Simulation summary

compound	space group	case	method	remark	⁶⁹Ga isotropic hyperfine coupling [MHz]	Ga-69 dipolar hyperfine constant A_dip (A∥ = A_iso + 2A_dip) [MHz]
wurtzite gallium(III) nitride	-	Pt-for-Ga substitution (Pt_Ga), charge -1, spin 1, about C3v symmetry, nucleus: Ga with 4 N at 1.90 to 1.96 Å, 3.03 Å from the atom with the most spin, mean of 3 alike	PBEsol on HSE06 geometries	the isotropic part lacks core polarization	23.8	2.12
zinc-blende GaP	F-43m	Si on Ga's site next to Te on P's site, charge +1, spin 1/2, about C3v symmetry, nucleus: Ga with 4 P at 2.35 to 2.37 Å, 3.35 Å from the atom with the most spin, mean of 3 alike	r²SCAN on HSE06 geometries	this charge is never the stable one; the isotropic part lacks core polarization; in a test radical the isotropic part was over 25% off the all-electron value	77.2	1.00
beta-gallium(III) oxide	-	In-vacancy pair (In_Ga–V_Ga), charge -2, spin 1/2, on the Ga site with 4 O at a mean 1.84 Å and the Ga site with 6 O at a mean 2.00 Å, about Cs symmetry, nucleus: Ga with 4 O at 1.83 to 1.87 Å, 4.29 Å from the atom with the most spin	r²SCAN on HSE06 geometries	the isotropic part lacks core polarization; in a test radical the isotropic part was over 25% off the all-electron value	-5.87	0.42
zincblende gallium(III) arsenide	F-43m	Ti interstitial defect (Ti_i), charge +2, spin 1, about C3v symmetry, nucleus: Ga with 4 As at 2.44 to 2.49 Å, 4.7 Å from the atom with the most spin, mean of 6 alike	r²SCAN on HSE06 geometries	the isotropic part lacks core polarization; in a test radical the isotropic part was over 25% off the all-electron value	12.8	0.67